CrHoO4 (I4_1/amd) by MS1 => magnetic moment 0.78 μB/atom
TiZrO4 (P2_1), (001) surface plane, t_film = 15.3 Å by SCAN (remark: doubtful: it includes the strain energy of another functional's geometry) => surface energy 2.69 J/m2